DFT results

## zirconium oxycarbonate (ZrO(CO3)) [P2_1/m]
r²SCAN+rVV10 results
volumetric mass density: 3.87 g/cm3
decomposition energy ΔE_d (compound minus competing phases): 55 meV per atom
cohesive energy (E_coh): 6.72 eV atom⁻¹

## La2NiSnS6 [P21/c]
r²SCAN+rVV10 results
volumetric mass density: 5.10 g/cm3
decomposition energy ΔE_d (compound minus competing phases): 67 meV per atom
cohesive energy (E_coh): 5.02 eV atom⁻¹

## B5O3N3 [Ama2]
r²SCAN results
volumetric mass density: 2.21 g/cm3
decomposition energy ΔE_d (compound minus competing phases): 30 meV per atom
cohesive energy (E_coh): 6.77 eV atom⁻¹

## Ag2BiIO6 [P-1]
r²SCAN+rVV10 results
volumetric mass density: 7.78 g/cm3
decomposition energy ΔE_d (compound minus competing phases): 11 meV per atom
cohesive energy (E_coh): 3.33 eV atom⁻¹

## AuGa3O6 [P2_1/c]
r²SCAN results
volumetric mass density: 7.63 g/cm3
decomposition energy ΔE_d (compound minus competing phases): 29 meV per atom
cohesive energy (E_coh): 4.47 eV atom⁻¹

## LiAgVO4 [Imma]
r²SCAN results
volumetric mass density: 4.74 g/cm3
decomposition energy ΔE_d (compound minus competing phases): 81 meV per atom
cohesive energy (E_coh): 4.72 eV atom⁻¹

## PtRh2Se5 [P-1]
r²SCAN+rVV10 results
volumetric mass density: 8.46 g/cm3
decomposition energy ΔE_d (compound minus competing phases): 19 meV per atom
cohesive energy (E_coh): 4.38 eV atom⁻¹
total DOS at the Fermi energy: 0.11 per eV per atom

## Cr2SiBi [C2/m]
r²SCAN+rVV10 results
volumetric mass density: 7.95 g/cm3
decomposition energy ΔE_d (compound minus competing phases): 107 meV per atom
cohesive energy (E_coh): 3.77 eV atom⁻¹
total DOS at the Fermi energy: 0.49 per eV per atom

## Ir2VO6 [P4_2/mnm]
r²SCAN results
volumetric mass density: 9.46 g/cm3
decomposition energy ΔE_d (compound minus competing phases): 16 meV per atom
cohesive energy (E_coh): 5.50 eV atom⁻¹

## SrMgPF [Cmcm]
r²SCAN results
volumetric mass density: 2.93 g/cm3
decomposition energy ΔE_d (compound minus competing phases): 233 meV per atom
cohesive energy (E_coh): 4.02 eV atom⁻¹

## Cs4MnFe3O8 [P21/m]
HSE06 results
volumetric mass density: 4.86 g/cm3
decomposition energy ΔE_d (compound minus competing phases): 47 meV per atom

## Nb4Ge3 [I-43d]
r²SCAN results
volumetric mass density: 8.16 g/cm3
decomposition energy ΔE_d (compound minus competing phases): 99 meV per atom
cohesive energy (E_coh): 5.75 eV atom⁻¹
total DOS at the Fermi energy: 0.83 per eV per atom

## NiAuSn2Bi4 [C2/m]
r²SCAN+rVV10 results
volumetric mass density: 10.07 g/cm3
decomposition energy ΔE_d (compound minus competing phases): 40 meV per atom
cohesive energy (E_coh): 3.30 eV atom⁻¹
total DOS at the Fermi energy: 0.35 per eV per atom

## WSb2F [P4/nmm]
r²SCAN+rVV10 results
volumetric mass density: 9.51 g/cm3
decomposition energy ΔE_d (compound minus competing phases): 709 meV per atom
cohesive energy (E_coh): 3.86 eV atom⁻¹
total DOS at the Fermi energy: 0.63 per eV per atom

## BaSn2Sb2 [P6_3/mmc]
r²SCAN+rVV10 results
volumetric mass density: 6.06 g/cm3
decomposition energy ΔE_d (compound minus competing phases): 24 meV per atom
cohesive energy (E_coh): 3.47 eV atom⁻¹
total DOS at the Fermi energy: 0.01 per eV per atom

## K2Ag4Te2Se [C2/m]
r²SCAN+rVV10 results
volumetric mass density: 5.80 g/cm3
decomposition energy ΔE_d (compound minus competing phases): 1 meV per atom
cohesive energy (E_coh): 3.03 eV atom⁻¹